[HSE06 on r2SCAN geometries] In-Ga-O in the amorphous phase (In:Ga at. ratio 1:1), In atom (bonded to 5 O; to 6 O without the defect; 2.51 Å from the defect) at an O vacancy (charge +2; the missing O was bonded to 2 In and 2 Ga; nearest metals Ga at 2.0 Å, Ga at 2.1 Å, In at 2.4 Å, In at 2.5 Å and Ga at 3.2 Å) (remark: such values missed their lab check, which had only other elements; a learned potential made the glass): nuclear quadrupole interaction constant C_Q(¹¹⁵In) = 161 MHz
[LAK on r2SCAN geometries] amorphous InGaZnO_x (In/Ga/Zn molar ratio 10/1/1), In atom (bonded to 5 O; to 6 O without the defect; 2.96 Å from the defect) at interstitial H (charge -1; as a hydroxyl; nearest metals In at 2.3 Å, Zn at 2.4 Å, In at 2.5 Å, In at 2.7 Å and In at 2.9 Å) (remark: such values missed their lab check, which had only other elements; a learned potential made the glass; it may ionize in a larger cell; metals trap two of the electrons, and in HSE06 such forms are almost never as stable as charge +1; includes a lasting rearrangement of the glass): nuclear quadrupole interaction constant C_Q(¹¹⁵In) = 125 MHz
[LAK on r2SCAN geometries] amorphous InGaZnO_x (In/Ga/Zn molar ratio 3/2/1), In atom (bonded to 6 O; 3.26 Å from the defect) at an O vacancy with two H 2.1 and 4.1 Å away (charge +2; as one H on metal and a hydroxyl; the missing O was bonded to 1 In and 2 Ga; the metals nearest to the vacant site are Ga at 2.4 Å, In at 2.5 Å, Ga at 2.6 Å, In at 3.2 Å and In at 3.3 Å) (remark: such values missed their lab check, which had only other elements; a learned potential made the glass): nuclear quadrupole interaction constant C_Q(¹¹⁵In) = 150 MHz
[LAK on r2SCAN geometries] amorphous InGaZnO_x (In/Ga/Zn molar ratio 1/2/1), In atom (bonded to 5 O and 1 H; to 5 O without the defect; 2.07 Å from the defect) at interstitial H (charge -1; as H on metal; nearest metals Ga at 1.7 Å, In at 2.1 Å, Zn at 3.5 Å, Ga at 3.6 Å and Ga at 3.8 Å) (remark: such values missed their lab check, which had only other elements; a learned potential made the glass; usually not the lowest form at this charge; includes a lasting rearrangement of the glass): nuclear quadrupole interaction constant C_Q(¹¹⁵In) = 392 MHz
[LAK on r2SCAN geometries] amorphous In-Ga-Zn oxide (In:Ga:Zn = 2:1:1), In atom (bonded to 5 O and 1 H; to 5 O without the defect; 1.98 Å from the defect) at an O vacancy holding one H (charge -1; as H on metal; the missing O was bonded to 1 In, 1 Ga and 1 Zn; nearest metals Ga at 1.5 Å, In at 1.8 Å, Zn at 2.1 Å, In at 3.6 Å and In at 3.6 Å) (remark: such values missed their lab check, which had only other elements; a learned potential made the glass; it may ionize in a larger cell; metals trap two of the electrons, and in HSE06 such forms are almost never as stable as charge +1): nuclear quadrupole interaction constant C_Q(¹¹⁵In) = 211 MHz
[HSE06 on r2SCAN geometries] amorphous InGaZnO_x (In/Ga/Zn molar ratio 3/1/1), In atom (bonded to 5 O; 3.57 Å from the defect) at an O vacancy holding two H (charge 0; as two H on metals; the missing O was bonded to 1 In and 2 Ga; nearest metals Ga at 2.0 Å, Ga at 2.2 Å, In at 2.7 Å, In at 3.4 Å and In at 3.6 Å) (remark: such values missed their lab check, which had only other elements; a learned potential made the glass): nuclear quadrupole interaction constant C_Q(¹¹⁵In) = 93 MHz
[HSE06 on r2SCAN geometries] In-Zn-O in the amorphous phase (In:Zn at. ratio 1:1), In atom (bonded to 5 O; 3.85 Å from the defect) at an O vacancy holding one H (charge -1; as H on metal; the missing O was bonded to 1 In and 2 Zn; nearest metals Zn at 1.8 Å, In at 2.4 Å, Zn at 2.4 Å, In at 3.4 Å and Zn at 3.7 Å) (remark: such values missed their lab check, which had only other elements; a learned potential made the glass; it may ionize in a larger cell; metals trap two of the electrons, and in HSE06 such forms are almost never as stable as charge +1): nuclear quadrupole interaction constant C_Q(¹¹⁵In) = 203 MHz
[LAK on r2SCAN geometries] In-Zn-O in the amorphous phase (In:Zn at. ratio 1:2), In atom (bonded to 5 O; 2.45 Å from the defect) at an O vacancy (charge +2; the missing O was bonded to 3 In and 1 Zn; nearest metals In at 2.2 Å, Zn at 2.2 Å, In at 2.5 Å, In at 2.5 Å and Zn at 3.2 Å) (remark: such values missed their lab check, which had only other elements; a learned potential made the glass; includes a lasting rearrangement of the glass; the sign means little, as η is near 1): nuclear quadrupole interaction constant C_Q(¹¹⁵In) = 254 MHz
[LAK on r2SCAN geometries] In-Ga-O in the amorphous phase (In:Ga at. ratio 1:5), In atom (bonded to 6 O at 2.08 to 2.28 Å), defect-free quenched configuration #7 (remark: such values missed their lab check, which had only other elements; a learned potential made the glass): nuclear quadrupole interaction constant C_Q(¹¹⁵In) = 101 MHz
[LAK on r2SCAN geometries] In-Zn-O in the amorphous phase (In:Zn at. ratio 2:1), In atom (bonded to 5 O; 2.98 Å from the defect) at interstitial H (charge -1; as H on metal; nearest metals In at 1.8 Å, Zn at 2.2 Å, Zn at 2.5 Å, In at 2.7 Å and In at 3.0 Å) (remark: such values missed their lab check, which had only other elements; a learned potential made the glass; usually not the lowest form at this charge; includes a lasting rearrangement of the glass): nuclear quadrupole interaction constant C_Q(¹¹⁵In) = -162 MHz
[HSE06 on r2SCAN geometries] amorphous-phase In2O3, In atom (bonded to 6 O; 2.05 Å from the defect) at an O vacancy (charge +2; the missing O was bonded to 3 In; nearest metals In at 2.1 Å, In at 2.2 Å, In at 2.4 Å, In at 2.8 Å and In at 3.3 Å) (remark: such values missed their lab check, which had only other elements; a learned potential made the glass): nuclear quadrupole interaction constant C_Q(¹¹⁵In) = -178 MHz
[LAK on r2SCAN geometries] In-Ga-O in the amorphous phase (In:Ga at. ratio 3:1), In atom (bonded to 6 O; 3.28 Å from the defect) at interstitial H (charge -1; as H on metal; nearest metals Ga at 1.7 Å, In at 2.3 Å, Ga at 2.9 Å, Ga at 3.2 Å and In at 3.3 Å) (remark: such values missed their lab check, which had only other elements; a learned potential made the glass; usually not the lowest form at this charge): nuclear quadrupole interaction constant C_Q(¹¹⁵In) = 186 MHz
[DFT-r2SCAN] In-Ga-O in the amorphous phase (In:Ga at. ratio 2:1), In atom (bonded to 5 O; to 6 O without the defect; 2.52 Å from the defect) at an O vacancy holding two H (charge +2; as one H on metal and a hydroxyl; the missing O was bonded to 4 In; nearest metals In at 2.1 Å, In at 2.2 Å, In at 2.5 Å, In at 2.6 Å and Ga at 3.6 Å) (remark: such values missed their lab check, which had only other elements; a learned potential made the glass): nuclear quadrupole interaction constant C_Q(¹¹⁵In) = 352 MHz, asymmetry parameter η of the electric field gradient tensor = 0.51
[DFT-r2SCAN] amorphous InGaZnO_x (In/Ga/Zn molar ratio 2/3/1), In atom (bonded to 5 O; 3.81 Å from the defect) at an O vacancy holding one H (charge +1; as H on metal; the missing O was bonded to 1 In and 2 Ga; nearest metals Ga at 1.8 Å, In at 1.9 Å, Ga at 2.8 Å, Ga at 3.3 Å and Ga at 3.4 Å) (remark: such values missed their lab check, which had only other elements; a learned potential made the glass): nuclear quadrupole interaction constant C_Q(¹¹⁵In) = 201 MHz, asymmetry parameter η of the electric field gradient tensor = 0.40
[HSE06 on r2SCAN geometries] amorphous InGaZnO_x (In/Ga/Zn molar ratio 4/1/1), In atom (bonded to 5 O; 3.47 Å from the defect) at interstitial H (charge -1; as H on metal; nearest metals In at 1.8 Å, In at 3.1 Å, In at 3.4 Å, In at 3.5 Å and In at 3.5 Å) (remark: such values missed their lab check, which had only other elements; a learned potential made the glass; usually not the lowest form at this charge): nuclear quadrupole interaction constant C_Q(¹¹⁵In) = 282 MHz
[DFT-r2SCAN] low-density amorphous structure of InGaZnO4 at 5.24 grams per cubic centimetre, In atom (bonded to 5 O; 3.14 Å from the defect) at an O vacancy with one H 2.1 Å away (charge -1; as H on metal; the missing O was bonded to 2 Ga and 1 Zn; the metals nearest to the vacant site are Ga at 1.4 Å, Ga at 1.4 Å, Zn at 1.9 Å, Ga at 3.8 Å and In at 3.8 Å) (remark: such values missed their lab check, which had only other elements; a learned potential made the glass; metals trap two of the electrons, and in HSE06 such forms are almost never as stable as charge +1): nuclear quadrupole interaction constant C_Q(¹¹⁵In) = 169 MHz, asymmetry parameter η of the electric field gradient tensor = 0.88
[r2SCAN with semicore states] In-Ga-O in the amorphous phase (In:Ga at. ratio 1:2), In atom (bonded to 6 O at 2.10 to 2.22 Å), defect-free quenched configuration #6 (remark: such values missed their lab check, which had only other elements; a learned potential made the glass): nuclear quadrupole interaction constant C_Q(¹¹⁵In) = 133 MHz
[r2SCAN with semicore states] In-Zn-O in the amorphous phase (In:Zn at. ratio 5:1), In atom (bonded to 5 O at 2.14 to 2.29 Å), defect-free quenched configuration #4 (remark: such values missed their lab check, which had only other elements; a learned potential made the glass): nuclear quadrupole interaction constant C_Q(¹¹⁵In) = 155 MHz
[LAK on r2SCAN geometries] amorphous InGaZnO_x (In/Ga/Zn molar ratio 1/3/2), In atom (bonded to 6 O at 2.08 to 2.42 Å), defect-free quenched configuration #8 (remark: such values missed their lab check, which had only other elements; a learned potential made the glass): nuclear quadrupole interaction constant C_Q(¹¹⁵In) = -109 MHz
[LAK on r2SCAN geometries] amorphous InGaZnO_x (In/Ga/Zn molar ratio 2/1/3), In atom (bonded to 4 O; 3.90 Å from the defect) at an O vacancy (charge 0; the missing O was bonded to 3 In; nearest metals In at 1.9 Å, In at 2.0 Å, In at 2.6 Å, Ga at 2.7 Å and Ga at 3.2 Å) (remark: such values missed their lab check, which had only other elements; a learned potential made the glass): nuclear quadrupole interaction constant C_Q(¹¹⁵In) = -117 MHz
[DFT-r2SCAN] amorphous In-Zn oxide (In:Zn = 1:3), In atom (bonded to 5 O; to 6 O without the defect; 3.79 Å from the defect) at interstitial H (charge +1; as a hydroxyl; nearest metals Zn at 2.3 Å, Zn at 2.5 Å, In at 2.6 Å, In at 2.9 Å and Zn at 2.9 Å) (remark: such values missed their lab check, which had only other elements; a learned potential made the glass; includes a lasting rearrangement of the glass): nuclear quadrupole interaction constant C_Q(¹¹⁵In) = 275 MHz, asymmetry parameter η of the electric field gradient tensor = 0.69
[LAK on r2SCAN geometries] amorphous InGaZnO_x (In/Ga/Zn molar ratio 5/1/6), In atom (bonded to 5 O; 2.88 Å from the defect) at an O vacancy holding two H (charge +2; as one H on metal and a hydroxyl; the missing O was bonded to 1 In and 2 Zn; nearest metals Zn at 1.9 Å, Zn at 2.0 Å, In at 2.2 Å, Zn at 2.7 Å and Zn at 3.1 Å) (remark: such values missed their lab check, which had only other elements; a learned potential made the glass): nuclear quadrupole interaction constant C_Q(¹¹⁵In) = 279 MHz
[r2SCAN with semicore states] amorphous In-Ga-Zn oxide (In:Ga:Zn = 2:1:2), In atom (bonded to 4 O at 1.99 to 2.10 Å), defect-free, quenched sample 6 (remark: such values missed their lab check, which had only other elements; a learned potential made the glass; the sign means little, as η is near 1): nuclear quadrupole interaction constant C_Q(¹¹⁵In) = 251 MHz
[LAK on r2SCAN geometries] amorphous In-Ga-Zn oxide (In:Ga:Zn = 1:1:2), In atom (bonded to 5 O; 3.01 Å from the defect) at an O vacancy holding one H (charge -1; as H on metal; the missing O was bonded to 1 Ga and 2 Zn; nearest metals Zn at 1.6 Å, Ga at 1.7 Å, Zn at 2.1 Å, Zn at 3.2 Å and Ga at 3.3 Å) (remark: such values missed their lab check, which had only other elements; a learned potential made the glass; it may ionize in a larger cell; metals trap two of the electrons, and in HSE06 such forms are almost never as stable as charge +1): nuclear quadrupole interaction constant C_Q(¹¹⁵In) = -105 MHz